Compound; Space group; Theory; Remark; Energy of formation [eV per atom]; expt.
TiTaCu2; P-6m2; r²SCAN; -; 0.2; -
Ti2RuC; P6_3/mmc, no. 194; r²SCAN; -; -0.7; -
TiTaNb2N4; P4mm, no. 99; r²SCAN; -; -1.3; -
TaSiC2; P3m1, no. 156; PBEsol; -; 0.1; -
diruthenium phosphide (Ru2P); Fm-3m, no. 225; PET-OMAD-S (machine-learned potential); -; -0.4; -
LuNi2Ga2; I4/mmm, no. 139; LDA; doubtful: it includes the strain energy of another functional's geometry; -0.5; -
PbGaSiH; P3m1, no. 156; r²SCAN; doubtful: it relaxed to a cell whose proportions differ from the given one's by over 8%; 0.3; -
Mo3TiN4; Pm-3m, no. 221; PBEsol; -; -0.7; -
TaMo3; P4/mmm; PBEsol; -; -0.1; -
lithium antimonide (Li3Sb); Fm-3m, no. 225; PBEsol; -; -0.6; -
CdAg2S2; P-3m1, no. 164; r²SCAN; doubtful: it includes the strain energy of another functional's geometry; -0.3; -
SrCd2Si2; I4/mmm; PBEsol; -; -0.2; -
HgMgS2; P3m1; PBE+D4; -; -0.9; -
BaSr3N2Br2; Pm, no. 6; PBEsol; -; -1.4; -
sphalerite-type cadmium telluride; -; PBE; -; -0.5; formation enthalpy -92.5 kJ/mol, or -0.479 eV/atom (single crystal, 298 K)
Ti3InGe; Pm-3m, no. 221; PET-OMAD-S (machine-learned potential); -; 0.1; -
TiCoCu2; P4mm, no. 99; PBEsol; -; -0.1; -
MgZnTe2; P3m1, no. 156; LDA; -; -0.6; -
InBNP; P3m1; r²SCAN; -; -0.3; -
TiMoGe; P3m1, no. 156; PBEsol; -; -0.1; -
Mo2IrCu; Pmm2, no. 25; PBEsol; -; -0.1; -
MoRhCo2; P4/mmm, no. 123; PBEsol; -; -0.1; -
CsRb3H4; Pm-3m; PBE+D4; -; -0.2; -
HfC2; P6/mmm, no. 191; PBEsol; -; 0.7; -